Calculated properties

Q: What does DFT-r2SCAN give for an O atom (bonded to 2 Ga and 2 Zn at 1.83 to 2.19 Å) in a-GaZnO (Ga:Zn = 2:1) (defect-free, quenched sample 1) (remark: such values missed their lab check; a learned potential made the glass; the sign means little, as η is near 1)?
A: The ¹⁷O C_Q is 3.67 MHz and the EFG tensor asymmetry is 0.99.

Q: What does DD-r2SCAN give for a defect pair of a B substitutional on C and a missing C atom in 3C-silicon carbide (space group No. 216) (in its lowest form at each charge) (remark: not checked against measurements)?
A: The Ω_rel at q = 0 is 3.4 Å^3, the minimum dE_f/dε over defect orientations for biaxial tensile strain in the (001) plane, charge state 0 is -145 meV/%, the largest (most positive or least negative) strain derivative of the formation energy among defect orientations, (001) biaxial tension, q = 0 is 89 meV/%, the strain sensitivity of the defect formation energy under [110] uniaxial tensile stress, signed minimum over orientations (q = 0) is -82 meV/% and the dE_f/dε for uniaxial stress ∥ [110] (ε > 0 in tension, q = 0, max. over orientations) is 58 meV/%.

Task: estimate the HSE06 on r2SCAN+rVV10 geometries result for wurtzite ZnO with Mg on 4.17% of the cation sites (stress-free, one quasi-random Zn46Mg2O48 cell, lowest unconstrained path found for polarization reversal in 48 formula units) (remark: not checked against measurements).
Answer: energy barrier for polarization reversal 52.4 meV per formula unit

Q: What does HSE06 (partly with r2SCAN force constants) + T-matrix and Boltzmann transport give for a F substitutional on O in B4 zinc oxide (charge +1, no free-carrier scattering, 1e20 defects/cm³, averaged over directions) (remark: the same calculation in r2SCAN missed its lab check on dopants that give free carriers; the defect's scattering is probably a little low)?
A: The κ_L at 200 K is 71.7 W m⁻¹ K⁻¹, the κ_L at 400 K is 32.0 W m⁻¹ K⁻¹ and the κ_L at 600 K is 19.9 W m⁻¹ K⁻¹.

Task: estimate the r2SCAN ΔSCF on r2SCAN+rVV10 geometries result for a C atom (in C9H17HfN2O3; bonded to H, 2 C and Hf) of the adsorbed product of the step O-Hf(C5H5)(NMe2)2* + O3 → O-Hf(NMe2)2(C5H5O3)* (earlier: HfCp(NMe2)3 binds at O-H and loses NMe2 as HNMe2) on low-cristobalite SiO2 (101) facet terminated by single silanols at 4.9/nm² (coverage 0.61 per nm²) (remark: its lab check passed, but had no case like this; the product may have lower forms).
Answer: C 1s binding energy (referenced to the vacuum level of the adsorbate-free surface, calibrated to one measured line) 289.00 eV

Task: estimate the ωB97M-V//ωB97X-D3(BJ) result for gaseous tBu-dad (name: 1,4-di-tert-butyl-1,4-diazabutadiene) (remark: the ion is at best metastable).
Answer: first adiabatic ionization energy 8.34 eV

Task: estimate the rev-vdW-DF2 result for the band of the in-plane vibration of H bonded to three Ru (4 modes per cell) at the reacting site after the step H2 → H* + H* (H2 dissociates at a bond to H) on Ru(0001) with no preadsorbed species (1.0 nm² cell) (remark: such values missed their lab check in r2SCAN+rVV10; the product may have lower forms).
Answer: intensity-weighted band center in the harmonic approximation 773 cm⁻¹

Task: estimate the HSE06 on r2SCAN geometries result for an extra Rh atom in hydrogenated amorphous silicon carbonitride (SiCN:H) with 39% H (mean over cells' lowest sites) (remark: not checked against measurements; the glass is a bond-switching model; inside a band).
Answer: (+3/+2) CTL above the VBM -0.11 eV

Q: What does LAK on r2SCAN geometries give for an O atom (bonded to 1 In and 2 Ga; 2.58 Å from the defect) at an O vacancy (charge +2; the missing O was bonded to 2 Ga and 1 Zn; nearest metals Zn at 1.6 Å, Ga at 2.4 Å, Ga at 2.7 Å, Zn at 3.5 Å and Ga at 3.5 Å) in amorphous In-Ga-Zn-O (In:Ga:Zn = 2:3:1) (remark: such values missed their lab check; a learned potential made the glass)?
A: The ¹⁷O C_Q is 4.26 MHz.

Q: What does optB88-vdW//rev-vdW-DF2 give for the reaction CH3CHCH2* → CH3CHCH* + H* on Rh(211) (remark: the same calculation in rev-vdW-DF2 missed its lab check)?
A: The activation energy (E_a) relative to the adsorbed reactant state is 0.49 eV and the transition-state energy referenced to the vapour-phase reactant is -1.15 eV.

Task: estimate the rev-vdW-DF2 result for the elementary step *Al(N(CH3)2)3I → *Al(N(CH3)2)3 + *I over the Al-terminated Al3Ti (110) facet (remark: this method puts whole depositions too far uphill).
Answer: surface reaction energy ΔE, each adsorbate in its own cell -0.46 eV

Task: estimate the r2SCAN+rVV10 result for planar-constrained hexagonal h-AlN with 33.3% of the cations replaced by Lu (clamped to the wurtzite phase's (0001) plane at -1% biaxial strain, one quasi-random Al32Lu16N48 cell) (remark: not checked against measurements).
Answer: energy above the wurtzite film 385.2 meV per formula unit